First-principles data

- an isolated pair of neutral O and Ba atoms, lowest electronic state found, spin-unrestricted: scalar-relativistic LDA (remark: unlike r2SCAN's) net unpaired electron count at an internuclear distance of 0.25 Å 2, net unpaired electron count at an internuclear distance of 0.5 Å 0.00
- amorphous SiO2 with 4.1 OH per nm², reaction HexSH → C6H13S* + H* (by S-H scission, opening one of the surface's Si-O bonds; HexSH = hexanethiol), 1.45 nm² cell, gas at 10 Pa: transition-state theory on optB88-vdW//r2SCAN+rVV10 (remark: r2SCAN+rVV10 missed its lab check on sticking probabilities; a lower path may exist; one patch of a glass that a learned potential made; the saddle covers only part of the step; the slab has a lower form; with estimated vibrations) log10 of the forward rate constant from the adsorbed state (s⁻¹) at 250 °C -3.9
- gaseous TiF3Cl⁻, doublet, anion of: chlorotrifluorotitanium: ωB97X-D3(BJ) smallest titanium–fluorine internuclear separation (central atom to ligand) 1.843 Å, maximum centre-to-ligand Ti–F distance 1.859 Å, d(Ti–Cl) 2.345 Å, smallest ∠(Cl–Ti–F) 105 degrees, largest ∠Cl–Ti–F 116 degrees, min ∠F-Ti-F 104 degrees
- m-HfO₂ (-101) slab in vacuum (P21/c, 8 cation layers), with 5 H2O taken up on each face per 35 Å² cell: LDA on r2SCAN+rVV10 geometries (remark: not checked against measurements) energy with respect to the bulk monoclinic (P21/c) phase and isolated H₂O at 0 K -431.8 meV per cation
- Pca2₁ Hf₀.₅Zr₀.₅O₂ with 6.25% Al on cation sites, compensated by vacancies on 1.56% of O sites, (001) film at -1% biaxial strain, one quasi-random Hf15Zr15Al2O63 cell: r2SCAN+rVV10 mean net Bader charge of Al 2.60 e, mean net Bader charge of Hf 2.73 e, mean net Bader charge of Zr 2.68 e, mean net Bader charge of O -1.37 e
- the aqueous cleavage of the Si-N bond of Si(NH2)3-NHBH2 (a cluster model of SiBN) by HF, 3 further explicit waters, etchant at 1 mol/L, associative path: ωB97M-V/SMD//B3LYP-D4 (remark: this method missed its lab check; probably overstates the barrier, as another protonated group would leave first; ωB97M-V's Si-N barriers are far below those from measured etch rates) free energy of activation ΔG_act (25 °C, max. rise from reactants or any prior minimum, even off-path) 94.4 kJ mol⁻¹, lg(k/s⁻¹) per bond from Eyring theory at 25 °C and c(etchant) = 1 mol/L -3.7, log10 of the dilute-limit bimolecular TST rate constant per bond in M⁻¹ s⁻¹ at 25 °C 6.5
- isolated neutral In–Ir atom pair, lowest electronic state found, classical scattering by the repulsive part of the potential, by centre-of-mass energy: scalar-relativistic CCSD(T) (remark: not checked against measurements) momentum transfer cross-section σmt at a collision energy of 100 eV 5.56 Å², momentum transfer cross-section σmt at a collision energy of 300 eV 3.65 Å²
- [Ti(C₂O₄)(OH)₂(H₂O)₂] in aqueous solution, distorted octahedral, singlet, ligand bound by 2 carboxyl O; ligand, in any protonation state: oxalate: ωB97M-V/SMD//B3LYP-D4 with no outer waters energy of the highest occupied molecular orbital -10.193 eV, LUMO energy level (E_LUMO, potentially a diffuse state) -0.048 eV, Gibbs energy of solvation in a continuum solvent -218.6 kJ mol⁻¹, molecular dipole moment 19.65 D
- Pca2₁ ZrO₂ with 6.25% Ga on cation sites, compensated by vacancies on 1.56% of O sites, (001) film at -1% biaxial strain, one quasi-random Zr30Ga2O63 cell: r2SCAN+rVV10 mean Born dynamical charge of Ga 3.52 e, mean Born dynamical charge of Zr 5.34 e, mean Born dynamical charge of O -2.66 e
- the reaction Si2H6* + I* → SiH3SiH2* + HI* on Si-terminated TaSi2(10-12) precovered with 6.5 I per nm², 1.53 nm² cell: harmonic transition-state theory on RPBE//rev-vdW-DF2 (remark: the surface itself rearranges; an adsorbed state may be short-lived; the barrier may be too high, as the path starts above the reactants' lowest state; the layer rearranges into a higher form than its reference, and a lower one may exist; the search may have missed a lower arrangement of the layer; only an estimate, as no saddle converged) 200 °C forward rate constant per site at unit coverages, log10(k/s⁻¹) -24.8, 300 °C forward rate constant per site at unit coverages, log10(k/s⁻¹) -18.8, 400 °C forward rate constant per site at unit coverages, log10(k/s⁻¹) -14.5, log10 of the reverse rate constant in s⁻¹ at 300 °C, per site at unit coverages -10.8
- p(2×1)-O/Mo(110) (0.5 ML, threefold hollow), intact adsorbed NH3, coverage 0.89 per nm²: r2SCAN on r2SCAN+rVV10 geometries work function of the adsorbate-covered surface 4.30 eV
- tantalum(V) nitride (space group Cmcm), Cu in an interstitial position: HSE06 (remark: a lower state may be missing; less sure for a partly filled d or f shell; a charge may not be stable; this method missed its lab check) triple donor level (3+/2+) above Ev 0.11 eV, triple donor level (3+/2+) below Ec 2.17 eV
- gas-phase reaction ZrCl2(NMe2)2 → ZrCl2(NMe2) + NMe2: a collision-limit estimate on PBE0-D3(BJ) (remark: not checked against measurements) log10 k∞ (s⁻¹), upper bound, 200 °C -20.3, log10 k∞ (s⁻¹), upper bound, 300 °C -13.4, log10 k∞ (s⁻¹), upper bound, 400 °C -8.6
- a-In–Ga–Zn–O with cation ratio In:Ga:Zn = 1:3:6, In atom (bonded to 5 O; 3.65 Å from the defect) at an O vacancy holding one H (charge -1; as H on metal; the missing O was bonded to 1 Ga and 2 Zn; nearest metals Ga at 1.5 Å, Zn at 1.7 Å, Zn at 1.8 Å, Zn at 2.7 Å and Ga at 3.3 Å): r2SCAN (remark: not checked against measurements; a learned potential made the glass; metals trap two of the electrons, and in HSE06 such forms are almost never as stable as charge +1; without the cell's charged background, about 0.2 eV higher per unit of positive charge; with the core hole its sign may differ) In 1s binding energy shift without final-state effects, relative to the In average in the defect-free film 0.03 eV, initial-state In 1s core-level shift (CLS) from the same atom's binding energy in the pristine structure -0.19 eV
- hydrolytic cleavage of the tantalum–oxygen bond of the Ta₂O₅ model compound TaO(OH)₂-OTaO(OH)₂ by H₃O⁺ in aqueous acid, 2 further explicit waters, etchant at 1 mol/L, hydrolysis: ωB97M-V/SMD//B3LYP-D4 (remark: this method missed its lab check; includes the metal's uptake of water; the metal may hold too few waters; forms with a further bridge, which can be much lower, were left out) relative electronic energy of the pre-reactive complex (separated reactants set to zero) -126.2 kJ mol⁻¹, electronic barrier to Ta–O bond scission measured from the separated reactants -59.7 kJ mol⁻¹, product complex (PC) electronic energy relative to infinitely separated reactants -92.6 kJ mol⁻¹
- a-InGaZnO₄ (cooling rate 270 K/ps), O atom (neighbours Zn at 1.98 Å (which has 4 O), Zn at 2.11 Å (3 O), In at 2.13 Å (6 O), In at 2.16 Å (5 O); 2.82 Å from the defect) at an O vacancy (charge 0; the missing O was bonded to 2 In and 1 Zn; nearest metals Zn at 1.7 Å, In at 1.8 Å, In at 2.3 Å, Ga at 3.2 Å and Ga at 3.2 Å): LAK ΔSCF on r2SCAN geometries (remark: not checked against measurements; a learned potential made the glass) O 1s XPS binding energy shift vs. the mean over O atoms in the defect-free film -0.62 eV
- nickel monoaluminide (space group Pm-3m), isolated [111] nanowire with a diameter of 1.49 nm, made, 74 atoms per repeat, as Al37Ni37, 300 K, current along the wire, by projection on atomic spheres: r2SCAN proportion of the total ballistic conductance G_bal on atoms with reduced coordination 47.0 %
- clean TiN(100) surface after uptake of 5.6 Br atoms/nm², 0.71 nm² cell: r2SCAN+rVV10 average Bader charge, before surface modification, on surface Ti atoms that receive 1 added Br 1.84 e, mean net atomic charge (Bader) after modification, surface Ti with 1 added Br neighbors 1.97 e, average initial length of the Ti–N back bonds left unbroken by the modification, for surface Ti atoms that bond to 1 added Br 2.092 Å, average length of the unbroken Ti–N back bonds after surface modification, for surface Ti atoms with 1 added Br attached 2.149 Å
- gas-phase ligand exchange Rh(CH2CHCHCH2)Cp + AlH3 → RhH(CH2CHCHCH2) + AlH2Cp: transition-state theory with Eckart tunneling on PBE0-D3(BJ)//ωB97X-D3(BJ) (remark: not checked against measurements; in ωB97M-V at 300 °C it's limited by the products' separation, so only an upper bound; one step's saddle wasn't found in DFT) log10(k∞/cm³ molecule⁻¹ s⁻¹) at 100 °C -28.0, log10(k∞/cm³ molecule⁻¹ s⁻¹) at 200 °C -23.5, log10(k∞/cm³ molecule⁻¹ s⁻¹) at 300 °C -20.5, log10(k∞/cm³ molecule⁻¹ s⁻¹) at 400 °C -18.4
- AlMe2Cl adsorbed on β-Si3N4(0001) with 6.0 F and 6.0 NH per nm², coverage 0.67 per nm², intact: RPA@PBEsol//r2SCAN+rVV10 (remark: not checked against measurements; counts from the monomer, though the vapour can be largely dimers) energy of adsorption, negative when adsorption is favorable -0.69 eV
- Si(110), with one H on each top Si atom, reaction Si-H* + aniline → Si-NHPh* + H2, 1.25 nm² cell: rev-vdW-DF2//r2SCAN+rVV10 (remark: r2SCAN+rVV10 missed its lab check on barriers) activation barrier relative to the adsorbed state 2.17 eV, ETS relative to the separated reactants 1.69 eV
- the CsCl-type NiAl(110) / CsCl-type RhAl(110) junction, listed from the bottom up, strained by up to 2%, close-packed rows parallel: r2SCAN + Landauer transport (remark: this method missed its lab check on sharp joins of pure metals; an idealized interface) specific resistance 2.29 fΩ m², average interface reflection coefficient for electrons coming from the NiAl below 74.7 %, mean backscattering probability for electrons from the upper RhAl 41.6 %, Landauer G/A 0.2541 ×10¹⁵ S/m²
- Cu(111) with adsorbed NH₂NH: rev-vdW-DF2 (remark: this method missed its lab check) formation energy with NH₃(g) and H₂(g) as reference states 1.36 eV
- the gas-phase dissociation Si(O)MeCl → SiOCl + CH3: CCSD(T)//ωB97X-D3(BJ) (remark: not checked against measurements) bond dissociation energy D_0 3.65 eV